According to r²SCAN+rVV10, monoclinic BaAg2SnSe2S2 [C2] has a m* of holes at 9° from the c-axis of 0.32 m₀, a hole effective mass along b of 0.38 m₀ and a hole eff. mass (9° from bc-plane normal) of 0.78 m₀.

According to r²SCAN+rVV10, triclinic TaBrCl4 [P-1] has a hole effective mass along b of 4.7 m₀ and a hole eff. mass (19° from bc-plane normal) of 18 m₀.

According to DFT (r2SCAN), rhombohedral Ba3ScRhO6 [R-3c] has a hole effective mass mh* in the (001) plane of 22 m₀ and a hole effective mass along c of 1.7 m₀.

At the r²SCAN+rVV10 level, triclinic C14H6Ag2N2NiO10 [P-1] shows a m* of holes at 5° from the c-axis of 1.7 m₀, a hole eff. mass (16° from [1−10]) of 8.5 m₀ and a hole eff. mass (18° from [110]) of 42 m₀.

At the r²SCAN+rVV10 level, trigonal HgCr2O7 [P32] shows a hole effective mass mh* in the (001) plane of 2.5 m₀ and a hole effective mass along c of 13 m₀.

At the r²SCAN+rVV10 level, orthorhombic Na2CaMgSb2 [Pmc21] shows a hole effective mass along c of 0.18 m₀, a hole effective mass along b of 0.82 m₀ and an a-axis hole effective mass of 1.7 m₀.

At the r²SCAN+rVV10 level, orthorhombic C2H7N7O3 [Fdd2] shows a hole effective mass along c of 11 m₀, a hole effective mass along b of 27 m₀ and an a-axis hole effective mass of 33 m₀.

According to r²SCAN+rVV10, trigonal PbUTaS6 [P-31c] has a hole effective mass mh* in the (001) plane of 0.50 m₀ and a hole effective mass along c of 0.41 m₀.

At the r²SCAN+rVV10 level, monoclinic KYbBr3 [Cm] shows a m* of holes at 2° from the c-axis of 31 m₀, a hole effective mass along b of 42 m₀ and a hole eff. mass (2° from bc-plane normal) of 42 m₀.

According to r²SCAN+rVV10, tetragonal CsAgMgTe2 [I-4m2] has a hole effective mass mh* in the (001) plane of 0.62 m₀ and a hole effective mass along c of 13 m₀.

According to DFT (r2SCAN), RbAl(SeO4)2 [P-3] has a hole effective mass mh* in the (001) plane of 4.5 m₀ and a hole effective mass along c of 3.2 m₀.

At the DFT (r2SCAN) level, monoclinic RbAg2F7 [C2/c] shows a hole effective mass at 7° from the c* axis of 6.0 m₀, a hole effective mass along b of 6.9 m₀ and a hole mass 7° off the a-axis of 8.3 m₀.